Calculated properties

Crystal & Symmetry & System & Theory & Static dielectric constant \\
\hline
tetragonal ordered Mg0.5Zn0.5O & P-4m2 & [100]–[001] shear strain: +5.4% & DFT-LDA & 7.1 \\